Ga2SrAs2 (space group P2/m, no. 10) by an optimally tuned hybrid (PBE-based, with a spin-orbit correction) => calculated difference between the minimum direct gap and the fundamental gap with the optimally tuned hybrid functional 0.00 eV